First-principles data

crystal; theory; shortest N-N contact [Å]; min. N-Ta interatomic distance, d_min [Å]; shortest Ta-Ta contact [Å]
(10-12) twin GB in TaN (WC prototype); r²SCAN; 2.68; 2.04; 2.87